Calculations on the 193Ir Mössbauer effect in monoclinic barium iridium silicide BaIr2Si9 in C2/c with r2SCAN meta-GGA yield an average isomer shift relative to Ir metal of 0.25 mm/s. With r2SCAN meta-GGA, we obtain for orthorhombic intermetallic NdNi2In in Pmma a bulk modulus B0 of 91 GPa. Calculations on rhombohedral palladium telluride Pd6Te in R-3m with r2SCAN meta-GGA yield a real part of the dielectric constant at a wavelength of 633 nm of -8.3 and an imaginary dielectric function ε2(633 nm) of 19. Calculations on cubic manganese neptunium fluoride MnNpF6 in Fm-3m with r2SCAN+U yield an absolute local spin moment on Mn including SOC of 4.24 Bohr magnetons, an absolute local spin moment on Np including SOC of 2.52 Bohr magnetons and a total spin moment (SOC included) of 7.87 μB per formula unit. With r2SCAN meta-GGA, we obtain for orthorhombic intermetallic MnRhIrPt in Pmmm a calculated bandgap energy of 0.0 eV. With r2SCAN+rVV10, we obtain for rhombohedral thallium cerium bromide Tl2CeBr6 in R-3 an average atomic basin volume of thallium from Bader analysis of 33.0 Å^3, an average atomic basin volume of cerium from Bader analysis of 18.5 Å^3 and an average atomic basin volume of bromine from Bader analysis of 37.1 Å^3. With r2SCAN meta-GGA, we obtain for tetragonal intermetallic La2PtGa8 in P4/mmm a per-atom electron population of the occupied Ga(4s) states of 1.2, a centroid of the occupied Ga 4s PDOS (EF = 0) of -6.05 eV, a per-atom electron population of the occupied Ga(4p) states of 1.9 and a centroid of the occupied Ga 4p PDOS (EF = 0) of -3.28 eV. Calculations on Pd3Cu2Zn4 in C2/m with r2SCAN meta-GGA yield a calculated bandgap energy of 0.0 eV. Calculations on tetragonal intermetallic LaPt2Zn9 in I41/amd with r2SCAN meta-GGA yield an unscreened plasma energy of the conduction electrons of 3.12 eV, a lowest principal unscreened plasma frequency of 3.01 eV, a ħω of the lowest plasmon of 12.78 eV, a plasmonic FOM (−Re ε/Im ε) at 633 nm of 0.39, an αs (opaque sample) of 34 % and a VLT (10 nm film) of 23 %. Calculations on trigonal CsSnIO6 in P312 with r2SCAN + spin-orbit coupling yield a bandgap (r2SCAN, SOC included) of 3.08 eV. Calculations on orthorhombic intermetallic La6IrZn5 in Cmmm with r2SCAN meta-GGA yield a per-atom electron population of the occupied Zn(3d) states of 9.9 and a centroid of the occupied Zn 3d PDOS (EF = 0) of -7.24 eV. Calculations on rhombohedral TaHSeS in R3m with r2SCAN meta-GGA yield an Eg (r2SCAN, no SOC) of 2.03 eV.